Simulation summary

r²SCAN+rVV10 predicts that a shorted capacitor of wurtzite Al0.67Sc0.33N (0001) between Mo(110) electrodes (8 cation planes thick, ordered alloy with zigzag chains of the rarer cation, bcc Mo strained to fit the film, single domain, with Ga in place of all the outermost cations at its top interface, polarized away from the top interface, planes counted from the interface that the polarization points away from) (remark: not checked against measurements; an interface reacted) has an out-of-plane polar cation–anion displacement in cation layer 1 of 0.85 Å, an out-of-plane polar cation–anion displacement in cation layer 2 of 0.51 Å, an out-of-plane polar cation–anion displacement in cation layer 3 of 0.54 Å, an out-of-plane polar cation–anion displacement in cation layer 4 of 0.53 Å, an out-of-plane polar cation–anion displacement in cation layer 5 of 0.53 Å and an out-of-plane polar cation–anion displacement in cation layer 6 of 0.53 Å.
r²SCAN on HSE06 geometries predicts that the B_C–B_C center in 3C-SiC (3C polytype, charge +1, spin 1/2, about Cs symmetry, nucleus: C with 4 Si at 1.84 to 1.91 Å, 3.14 Å from the atom with the most spin) (remark: probably depends on the cell's size; in a test radical the isotropic part was over 25% off the all-electron value) has an isotropic HFCC for ¹³C of 6.59 MHz and a b(¹³C) (where A∥ = a + 2b) of 4.34 MHz.
G0W0@ωB97X-D3(BJ)//ωB97X-D3(BJ) predicts that gaseous SnF4(NMe3) (name: tetrafluoro(trimethylamine)tin) (remark: not checked against measurements) has an ionisation energy of occupied level 8, counted from the highest, degenerate levels grouped of 14.9 eV, an ionisation energy of occupied level 9, counted from the highest, degenerate levels grouped of 15.1 eV, an ionisation energy of occupied level 10, counted from the highest, degenerate levels grouped of 15.5 eV, an ionisation energy of occupied level 11, counted from the highest, degenerate levels grouped of 16.0 eV, an ionisation energy of occupied level 12, counted from the highest, degenerate levels grouped of 17.6 eV and an ionisation energy of occupied level 13, counted from the highest, degenerate levels grouped of 17.6 eV.
DD-PBE0 on HSE06 geometries gives the C_O–Lu_Hf center in monoclinic HfO2 (charge +2, spin 1/2, on the O site with 3 Hf at a mean 2.08 Å, about C1 symmetry, nucleus: Hf with 7 O at 2.08 to 2.20 Å, 2.91 Å from the atom with the most spin) a spin-up minus spin-down electron count in the atom's Voronoi cell of 0.010 electrons.
rev-vdW-DF2 predicts that N in-diffusion at Al-terminated RuAl(100) (most weakly bound atom of a 5.6 atoms/nm² N adlayer (4 per cell), the rest remaining adsorbed, from its most stable subsurface site within 2.15 Å of the surface to its most stable site at a depth of 2.15–4.3 Å) (remark: not checked against measurements; metastable, as a structure with another adatom moved lies lower; a lower minimum on the outer side makes the barrier from there higher; not the effective barrier, as the route passes a lower minimum that would trap the atom) has a saddle-point energy relative to the initial site, ZPE not included of 1.53 eV.
DFT (r2SCAN) predicts that an O atom (bonded to 3 Ga; 2.05 Å from the defect) at interstitial H (charge +1; as a hydroxyl; nearest metals Ga at 2.5 Å, In at 2.6 Å, Ga at 2.7 Å, Ga at 2.8 Å and In at 3.2 Å) in amorphous ternary oxide containing indium and gallium in a mole ratio of 1 to 2 (remark: such values missed their lab check; a learned potential made the glass) has a ¹⁷O QCC (C_Q) of 5.50 MHz and an EFG asymmetry parameter η of 0.52.
r²SCAN+rVV10 gives the reaction Si2H6(g) → SiH3* + SiH3* (dissociative adsorption) at two top atoms that face each other across a trough (bare Si and bare Si) on otherwise H-covered Si(110) (1.25 nm² cell) a newly formed Si–Si bond length in the product (shorter of two) of 2.34 Å and a maximum length of the two newly formed Si-Si bonds in the product state of 2.35 Å.
HSE06 on r²SCAN geometries predicts that an O atom (neighbours Zn at 1.85 Å (which has 3 O), Zn at 1.92 Å (4 O), In at 2.09 Å (5 O); 2.56 Å from the defect) at an O vacancy with one H 3.0 Å away (charge 0; as H on metal; the missing O was bonded to 2 In and 2 Zn; the metals nearest to the vacant site are In at 1.8 Å, Zn at 2.1 Å, Zn at 2.1 Å, Zn at 2.5 Å and Zn at 3.4 Å) in amorphous mixed oxide of indium, gallium and zinc in the atomic proportions 2:1:3 (remark: not checked against measurements; a learned potential made the glass; the structure isn't a minimum in HSE06; this form is never the stable one in HSE06) has an oxygen-17 isotropic hyperfine coupling (HFC) of -45.9 MHz, a ¹⁷O hyperfine tensor eigenvalue closest to zero of -37.7 MHz, a principal ¹⁷O hyperfine coupling constant of intermediate magnitude of -38.3 MHz and a principal ¹⁷O hyperfine coupling constant of largest magnitude of -61.6 MHz.
harmonic transition-state theory on r²SCAN+rVV10//rev-vdW-DF2 gives the reaction NiCp(NO)* → Ni(NO)* + (Cp)* on Si-terminated NiSi2(111) precovered with 2.6 N(CH3)2 per nm² (cell cross-section 1.15 nm^2) (remark: the same calculation in rev-vdW-DF2 missed its lab check on clean surfaces' barriers; may be too fast, as any rise to the separated fragments isn't counted) a lg(k_fwd/s⁻¹) at 200 °C of 8.0, a lg(k_fwd/s⁻¹) at 300 °C of 8.8, a lg(k_fwd/s⁻¹) at 400 °C of 9.4 and a log10 of the reactive sticking probability at 300 °C, assuming no blocking by the layer of 0.0.
PBEsol on HSE06 geometries predicts that F on O's site next to P on Si's site in ZrSiO4 in I41/amd (charge +1, spin 1/2, about Cs symmetry, nucleus: F with 2 Zr at 2.09 to 2.23 Å and 1 O at 2.40 Å, part of the defect, 2.65 Å from the atom with the most spin) (remark: this charge is never the stable one; in a test radical the isotropic part was over 25% off the all-electron value) has an a_iso(¹⁹F) of 1.18 MHz and a ¹⁹F axial hyperfine parameter (A∥ − a_iso)/2 of 2.86 MHz.
DFT (r2SCAN) gives a Zn atom (bonded to 4 O; 2.82 Å from the defect) at interstitial H (charge -1; as H on metal; nearest metals Zn at 1.7 Å, In at 2.0 Å, Zn at 2.8 Å, In at 3.3 Å and Zn at 3.4 Å) in amorphous mixed oxide of indium, gallium and zinc in the atomic proportions 1:1:4 (remark: not checked against measurements; a learned potential made the glass; usually not the lowest form at this charge; without the cell's charged background, about 0.2 eV higher per unit of positive charge; with the core hole its sign may differ) an initial-state Zn 1s binding energy relative to the average for zinc in the defect-free film of -0.39 eV and a Zn 1s BE shift (initial state only, same atom, defective minus pristine) of -0.03 eV.
transition-state theory on r²SCAN+rVV10 with RPBE's prefactor predicts that a single Au adatom at a close-packed step of Ni(100) (remark: this method missed its lab check on barriers) has a hopping rate per path for step descent at 25 °C of 0.00012 s⁻¹, a hopping rate per path for step descent at 100 °C of 0.21 s⁻¹, a hopping rate per path for step descent at 250 °C of 1000 s⁻¹ and a hopping rate per path for step descent at 400 °C of 120000 s⁻¹.
DFT (r2SCAN) predicts that Y diffusing by the vacancy mechanism in Ti5Si3 in P6_3/mcm, no. 193 (substituting for Ti, as a complex with a vacant Ti site) has a magnetic moment of the yttrium atom in the minimum-energy configuration of 0 μ_B, a ground-state relaxation volume of 6.0 Å³, a shortest Y-Si distance in the lowest-energy state of 2.69 Å and a shortest Y-Ti distance in the lowest-energy state of 3.13 Å.
r²SCAN-D4/SMD//B3LYP-D4 predicts that the aqueous cleavage of the B-O bond of B(OH)2-OSi(OH)3 (a cluster model of borosilicate glass) by OH⁻ (6 further explicit waters, etchant at 1 mol/L, associative path) (remark: this method missed its lab check) has a G_rel of the product complex (25 °C, reference: infinitely separated reactants) of -26.2 kJ/mol.
HSE06 on r²SCAN geometries predicts that an In atom (neighbours O at 2.09, 2.11, 2.13, 2.21 and 2.32 Å; nearest metal In at 2.99 Å; 1.93 Å from the defect) at an O vacancy with one H 3.3 Å away (charge 0; as H on metal; the missing O was bonded to 2 In, 1 Ga and 1 Zn; the metals nearest to the vacant site are In at 1.9 Å, In at 2.0 Å, In at 2.6 Å, In at 2.8 Å and Ga at 3.4 Å) in amorphous mixed oxide of indium, gallium and zinc in the atomic proportions 2:3:1 (remark: a learned potential made the glass; this form is never the stable one in HSE06) has a site-projected s spin magnetisation (PAW sphere) of 0.031 electrons, a p component of the local spin magnetization in the PAW sphere of 0.036 electrons and a d spin density integrated over the atom's PAW sphere of 0.011 electrons.
PBEsol ΔSCF on r²SCAN+rVV10 geometries predicts that a C atom (in C4H12HfN2; bonded to 3 H and N; one of 4 alike) of the adsorbed product of the step O-H* + O-Hf(NMe2)3* → (O)2Hf(NMe2)2* + HNMe2 (earlier: Hf(NMe2)4 binds at O-H and loses NMe2 as HNMe2) on a-Ta2O5 functionalized with OH at 4.7 groups/nm² (surface coverage 0.79 nm⁻²) (remark: its lab check passed, but had no case like this; one small patch, and a learned potential made the glass; the surface is metastable, as it has a lower form; the product may have lower forms) has a C 1s core ionization energy (relative to the vacuum level of the surface with no adsorbate, calibrated using one experimental peak) of 290.48 eV.
RPBE//r²SCAN+rVV10 gives the ligand transfer F* + SiCl2(CH3)2 → Cl* + SiFCl(CH3)2, which hands Cl to a top Al atom (originally bonded to 5 F) on α-AlF3(11-20) (1.39 nm² cell) (remark: r2SCAN+rVV10 missed its lab check on barriers; a more strongly bound state lies off this path) an overall activation barrier including product desorption (maximum energy increase from any state to a subsequent one) of 0.71 eV.
CCSD(T)//ωB97X-D3(BJ) predicts that the reaction of GeH3F with HF to form GeH2F2 and H2 in the gas phase (remark: the same calculation in ωB97M-V missed its lab check on activation energies; its basis overbinds saddles with such heavy atoms, so the barrier is probably too low) has an enthalpy of the singlet transition state relative to the separated reactants at 298 K of 137.5 kJ/mol.
r²SCAN+rVV10 on rev-vdW-DF2 geometries gives an ordered monolayer of C6H6O (R-OH → RO* + H*, R = phenyl, H* on a surface anion) on clean anatase TiO2(101) surface (2.58 molecules per square nanometre, with 1 in the computational cell) (remark: this kind of calculation missed its lab check; such changes were mostly too negative) a work function shift ΔΦ on coating (vacuum-level step, excluding band bending) of -0.91 eV.
rev-vdW-DF2 predicts that the fragmentation of surface-bound Ni(PF3)2 into Ni(PF3) and PF3 adsorbates on NiSi(010) (Ni and Si in the terminating layer, unit cell edges b < a < c) (remark: this method puts whole depositions too far uphill) has a reaction energy for separately adsorbed reactants and products of -0.63 eV.
harmonic transition-state theory on optB88-vdW//rev-vdW-DF2 gives SiH2I* → SiHI* + H* on Si-terminated HfSi(210) (b < c < a) (remark: the same calculation in rev-vdW-DF2 missed its lab check on barriers; the barrier may be far too high, as the path may not begin at the reactant's lowest pose) a lg(k_fwd/s⁻¹) at 200 °C of 8.0, a lg(k_fwd/s⁻¹) at 300 °C of 8.9, a lg(k_fwd/s⁻¹) at 400 °C of 9.5 and a log10 of the reverse rate constant in s⁻¹ at 300 °C, per site at unit coverages of 9.9.
r²SCAN+rVV10 predicts that Be-Sn codoped zincblende AlN with 4.17% and 4.17% of the cations replaced, respectively (fully relaxed Al44Be2Sn2N48 supercell, one special quasi-random structure) has an average AIM (Bader) charge of Al of 2.49 e, an average AIM (Bader) charge of Sn of 1.99 e, an average AIM (Bader) charge of Be of 1.73 e and an average AIM (Bader) charge of N of -2.44 e.
HSE06 on r²SCAN geometries predicts that an In atom (with a share of the trapped electrons; neighbours O at 2.09, 2.19, 2.23 and 2.26 Å; nearest metal Zn at 2.94 Å; 1.9 Å from the defect) at an O vacancy (charge 0; the missing O was bonded to 1 In and 2 Zn; nearest metals Zn at 1.6 Å, Zn at 1.6 Å, In at 1.9 Å, Zn at 3.3 Å and Zn at 3.4 Å) in amorphous ternary oxide containing indium and zinc in a mole ratio of 1 to 2 (remark: such values missed their lab check, which had only other elements; a learned potential made the glass) has a quadrupole coupling constant C_Q of ¹¹⁵In of 348 MHz and an EFG asymmetry parameter η of 0.19.
rev-vdW-DF2 gives SiH3Cl adsorbed on Si-terminated CoSi2(111) precovered with 3.6 CO per nm² (1.12 nm² cell) a length of the Si–H bond in the adsorbed state of 1.49 Å and a length of the Si–Cl bond in the adsorbed state of 2.08 Å.
LAK on r²SCAN geometries gives an O atom (bonded to 3 In; 2.82 Å from the defect) at interstitial H (charge -1; as H on metal; nearest metals In at 1.8 Å, In at 1.9 Å, In at 3.1 Å, In at 3.3 Å and Ga at 3.4 Å) in amorphous mixed oxide of indium, gallium and zinc in the atomic proportions 3:1:1 (remark: such values missed their lab check; a learned potential made the glass; usually not the lowest form at this charge) a ¹⁷O QCC (C_Q) of 4.49 MHz.
optB88-vdW on rev-vdW-DF2 geometries predicts that an ordered monolayer of the phosphonic acid C10H6F17O3P (R-PO(OH)2 → RPO3H* + H*, R = 1H,1H,2H,2H-perfluorodecyl, H* on a surface anion) on bare MgO(100) (2.84 molecules per nm², 1 per cell) (remark: not checked against measurements) has an energy of reaction per attached molecule starting from the unfunctionalised substrate and the gas (negative if downhill) of -3.20 eV.
hybrid DFT (HSE06) gives a Si vacancy near the SiO2/4H-SiC(1-100) interface (5.6 Å inside the 4H-SiC as measured from interface 2, site with 4 bonds to C) (remark: one site in one model; this method missed its lab check) an effective correlation energy U for defect charge q = -2 of 0.36 eV and an effective correlation energy U for defect charge q = -3 of 0.51 eV.
rev-vdW-DF2 gives the reaction CH2NH* → CH2* + NH* on Al-terminated NiAl(100) (remark: this method missed its lab check) an activation energy from the adsorbed reactant of 1.43 eV and an E_TS relative to the gas-phase reactant of -1.41 eV.
r²SCAN + Kubo-Greenwood on PBEsol geometries predicts that randomly distributed Ga_Si substitutional defects in TiSi2 in Fddd, no. 70 (4% of Si sites, equivalent to 2.9 per 100 total lattice sites, no thermal vibrations, isotropic average) (remark: the extrapolation to zero broadening is over 20% unsure) has a ρ_res of 7.8 μΩ·cm and a concentration-normalised residual resistivity of the defects of 2.7 μΩ cm per % of sites.
DFT (r2SCAN) gives a Si dangling bond (backed by three O) near the interface of SiO2 on Si0.5Ge0.5(001) strained to Si (3.6 Å into the amorphous SiO2 from interface 2, total charge 0, reaction: Si-Cl + H2O → Si-OH + HCl) (remark: one path at one site in one model; not checked against measurements) an activation energy of the reverse reaction of 1.34 eV.
RPBE on rescaled r²SCAN geometries predicts that an O_i center in Mo2C in Pbcn, no. 60 (preferred site, O chemical potential from O2(g)) (remark: not checked against measurements; the lowest interstitial has a host atom off its site, which may take a high barrier to reach; in the undisturbed crystal it would dissolve less, bind to vacancies more strongly and perhaps move faster) has a heat of solution without zero-point correction of 0.14 eV and an impurity solution energy after r2SCAN zero-point correction of 0.21 eV.
G0W0 from r²SCAN + r²SCAN relaxation energies predicts that a Sb_Zn center in MgZn3Se4 in P-43m, no. 215 (alloy with ordered site occupancies) (remark: the host's gap may be too narrow; not converged with the cell's size; not checked against measurements) has a (+2/+1) thermodynamic transition level above the valence band edge of 0.58 eV, a (+1/0) thermodynamic transition level above the valence band edge of 2.24 eV and a (0/-1) thermodynamic transition level above the valence band edge of 2.66 eV.